[PBEsol] a stack of monoclinic HfO2(001) between Ti3AlC(001) electrodes, interface 2 (remark: one small model of the interface; the same calculation in HSE06 failed its lab check): E_CBM(oxide) − EF = 0.41 eV
[r2SCAN] stack of monoclinic ZrO2(010) between TiN(001) electrodes with 5.5 more O per nm², at interface 1 (remark: one small model of the interface; the same calculation in HSE06 failed its lab check): E_CBM(oxide) − EF = 1.39 eV
[r2SCAN] symmetric Ru(0001)/a-HfO₂/Ru(0001) capacitor structure, at interface 2 (remark: one small model of the interface; the same calculation in HSE06 failed its lab check): E_CBM(oxide) − EF = 2.17 eV
[LAK] a stack of amorphous Al2O3 between W(110) electrodes with 6.2 more O per nm², interface 1 (remark: one small model of the interface; the same calculation in HSE06 failed its lab check): E_CBM(oxide) − EF = 1.11 eV